Computed values

According to PET-OMAD-S (machine-learned potential), Hg3Se2Te (P31m) (remark: without LO-TO splitting) has an ω_max(Γ) of 170 cm^-1.

According to DFT-r2SCAN, GaAl3Co4 (P4/mmm) (10 GPa) has an average DOS within approximately ±0.2 eV of the Fermi level of 0.394 states/eV per atom.

At the DFT-r2SCAN level, CoTe (I4/m) shows a volume per atom of 19 Å³ per atom.

According to PET-MAD-S 1.6 (machine-learned potential), Ni5MgBaP2 (P4/mmm) (uniaxially strained by +0.5% along [110]) has a volume per atom of 16 Å³ per atom.

At the SevenNet-0+D3(BJ) (machine-learned potential) level, Zn2Cd2SSe3 (P-421m) (remark: without LO-TO splitting) shows an ω_max(Γ) of 272 cm^-1.

According to DFT-PBEsol, Al2Co (I4/mmm) has a bulk modulus of 152 GPa.

According to r2SCAN+rVV10, MnTe5F (P-1) has a magnetization M of 0.6 μB per atom.

According to DFT-PBEsol, SnCdMg4S6 (P2/m) has an enthalpy of formation of -1.1 eV per atom.